Calculated properties

A titanium-for-aluminum substitution ($\mathrm{Ti_{Al}}$) in wurtzite aluminum nitride (neutral charge state with 1 unpaired electron) was studied in HSE06, where its d(Ti–N) to the closest N atom equals 1.95 Å, its k$_{stretch}$(Ti–N) for the nearest N equals 10.9 eV/Å², its Ti–N distance (2nd to 3rd nearest N atoms) equals 1.99 Å and its bond-stretching force constant between titanium and each of its 2nd to 3rd closest nitrogen atoms equals 7.9 eV/Å².